Relaxed structures from a DFT study of the etch step (*N)2Si(OH)2 + H2O(g) + H2O(g) → (*N)Si(OH)3 + *NH + H2O(g) (H2O breaking the Si-N back bond, with a second H2O as the proton's relay; once the site has reacted with 1 H2O) on amorphous Si3N4 with 4.3 NH2 and 4.3 NH per nm²

They can include metastable forms, forms that only their symmetry keeps from distorting, and reference structures, such as a clean host or a free molecule. Many lattices were held, and may come from another functional. Learned potentials proposed many of the starting structures, and made any amorphous part.

A slab (31 H, 45 N, 3 O and 31 Si atoms), relaxed in r2SCAN+rVV10 with the first 39 atoms held:
110
Lattice="10.7284 0 0 0.5929 10.8538 0 0 0 25" pbc="T T F"
H 2.188 4.547 6
H 5.754 2.33 6.18
H 10.494 4.261 6.169
H 3.997 7.335 6.398
H 6.981 8.052 6.418
H 3.483 2.948 6.589
H 6.258 10.457 6.727
H 5.228 4.859 6.786
Si 1.007 4.577 6.898
H 1.956 8.568 7.009
H 10.335 1.802 7.179
N 3.734 6.919 7.282
Si 5.192 1.868 7.478
N 3.711 2.662 7.536
N 8.811 6.255 7.483
H 2.967 10.382 7.474
N 5.474 0.144 7.553
H 8.732 0.884 7.606
H 11.187 8.916 7.608
N 0.959 6.191 7.706
Si 7.428 7.49 7.714
N 8.138 0.096 7.828
Si 4.791 5.75 7.882
Si 2.231 7.385 7.867
N 10.335 8.554 8.019
N 1.193 3.546 8.275
Si 10.277 6.88 8.401
N 3.258 10.443 8.433
Si 10.619 2.415 8.501
N 6.178 6.616 8.522
Si 6.697 0.455 8.707
N 6.376 2.136 8.839
Si 2.889 3.427 8.774
Si 9.291 9.658 8.783
Si 8.696 4.95 8.914
N 7.897 8.588 8.904
N 9.094 3.269 8.985
N 3.942 4.813 9.137
N 2.371 7.853 9.543
N 0.522 1.115 9.546
Si 2.246 0.792 9.629
Si 3.489 9.26 9.622
Si 7.493 3.023 9.847
N 9.806 5.972 9.783
N 7.278 4.736 9.901
N 4.979 8.619 9.996
Si 6.641 8.911 10.042
N 2.975 2.299 10.081
Si 6.434 6.196 10.215
N 7.101 10.525 10.343
N 9.643 10.5 10.326
Si 3.927 5.096 10.811
N 3.412 10.547 10.808
Si 10.529 0.241 10.899
H 0.319 3.68 11.063
N 2.302 5.438 11.13
Si 1.938 7.118 11.076
N 7.048 7.582 11.097
N 5.029 6.271 11.248
Si 10.037 5.726 11.448
N 7.736 2.407 11.458
Si 8.416 10.321 11.519
N 4.589 3.793 11.625
Si 4.705 7.931 11.608
N 0.956 9.655 11.632
Si 3.603 2.462 11.708
N 10.312 4.037 11.667
N 11.105 7.039 11.769
H 1.831 4.948 11.883
N 4.72 1.248 12.223
N 10.522 1.362 12.243
N 3.036 7.966 12.158
Si 9.366 2.71 12.27
Si 4.37 10.683 12.261
Si 10.624 8.547 12.445
N 8.951 8.849 12.395
H 5.053 4.051 12.492
Si 6.414 1.741 12.554
N 8.765 6.028 12.553
Si 7.917 7.489 12.554
N 5.267 9.26 12.577
N 7.371 0.365 12.907
N 2.325 2.663 12.922
Si 2.138 9.32 12.855
H 8.51 5.273 13.183
Si 1.251 1.316 13.301
N 2.94 10.771 13.321
H 5.764 9.099 13.449
H 3.219 5.764 13.513
H 7.877 10.66 13.744
N 6.176 2.82 13.851
N 9.029 3.21 13.892
N 0.86 8.762 13.9
N 6.984 7.586 14.018
O 3.537 5.027 14.052
H 6.892 3.456 14.166
H 6.3 6.85 14.17
H 9.853 3.639 14.308
Si 2.558 3.734 14.263
H 8.619 2.527 14.518
H 5.378 2.751 14.468
O 1.048 4.304 14.644
H 0.982 8.016 14.572
H 7.55 7.663 14.856
N 0.82 1.387 14.977
H 10.731 1.922 15.235
H 0.734 0.447 15.349
H 1.051 4.865 15.426
O 3.282 2.991 15.53
H 2.775 2.191 15.744

A slab (31 H, 45 N, 3 O and 31 Si atoms), relaxed in r2SCAN+rVV10 with the first 39 atoms held:
110
Lattice="10.7284 0 0 0.5929 10.8538 0 0 0 25" pbc="T T F"
H 2.188 4.547 6
H 5.754 2.33 6.18
H 10.494 4.261 6.169
H 3.997 7.335 6.398
H 6.981 8.052 6.418
H 3.483 2.948 6.589
H 6.258 10.457 6.727
H 5.228 4.859 6.786
Si 1.007 4.577 6.898
H 1.956 8.568 7.009
H 10.335 1.802 7.179
N 3.734 6.919 7.282
Si 5.192 1.868 7.478
N 3.711 2.662 7.536
N 8.811 6.255 7.483
H 2.967 10.382 7.474
N 5.474 0.144 7.553
H 8.732 0.884 7.606
H 11.187 8.916 7.608
N 0.959 6.191 7.706
Si 7.428 7.49 7.714
N 8.138 0.096 7.828
Si 4.791 5.75 7.882
Si 2.231 7.385 7.867
N 10.335 8.554 8.019
N 1.193 3.546 8.275
Si 10.277 6.88 8.401
N 3.258 10.443 8.433
Si 10.619 2.415 8.501
N 6.178 6.616 8.522
Si 6.697 0.455 8.707
N 6.376 2.136 8.839
Si 2.889 3.427 8.774
Si 9.291 9.658 8.783
Si 8.696 4.95 8.914
N 7.897 8.588 8.904
N 9.094 3.269 8.985
N 3.942 4.813 9.137
N 2.371 7.853 9.543
Si 2.258 0.791 9.611
N 0.541 1.146 9.563
Si 3.498 9.271 9.644
Si 7.496 3.023 9.843
N 9.824 5.957 9.781
N 7.289 4.739 9.905
N 3.084 2.248 9.963
N 4.99 8.632 10.01
Si 6.65 8.922 10.046
Si 6.464 6.211 10.206
N 7.114 10.533 10.34
N 9.65 10.518 10.306
N 3.428 10.577 10.815
Si 10.527 0.26 10.886
Si 3.982 5.101 10.854
Si 2.007 7.135 11.119
N 7.076 7.595 11.087
N 5.082 6.284 11.225
H 0.524 3.685 11.425
Si 10.069 5.71 11.441
N 7.749 2.413 11.456
Si 8.431 10.34 11.506
Si 3.699 2.385 11.554
N 4.657 3.75 11.578
Si 4.738 7.94 11.629
N 0.984 9.677 11.582
N 10.345 4.034 11.731
N 2.53 5.516 11.663
N 0.401 7.058 11.729
N 3.056 8.074 12.121
N 4.789 1.219 12.192
N 10.468 1.325 12.27
Si 9.366 2.707 12.284
N 8.967 8.864 12.345
Si 4.378 10.687 12.284
H 5.191 3.926 12.427
Si 10.633 8.597 12.384
Si 6.448 1.726 12.55
N 2.307 2.479 12.533
Si 7.94 7.506 12.541
N 8.815 6.056 12.557
N 5.305 9.273 12.589
N 7.422 0.373 12.916
Si 2.132 9.365 12.856
Si 1.264 1.324 13.216
H 8.523 5.299 13.167
H 2.657 3.008 13.336
Si 2.705 5.543 13.447
H 0.748 6.456 13.435
N 2.953 10.764 13.37
H 5.807 9.145 13.462
H 7.909 10.639 13.733
N 6.181 2.827 13.835
N 8.989 3.183 13.914
O 4.08 6.34 13.945
N 0.821 8.833 13.851
H 6.156 7.079 14.049
N 7.023 7.606 14.008
O 1.306 6.027 14.114
H 6.894 3.449 14.18
H 5.315 2.828 14.353
H 9.797 3.605 14.36
O 2.988 4.202 14.412
H 8.589 2.48 14.524
H 0.906 8.18 14.616
H 4.391 5.872 14.729
N 0.906 1.841 14.835
H 2.171 3.846 14.803
H 7.561 7.431 14.848
H 10.668 1.738 15.116
H 1.48 1.352 15.513
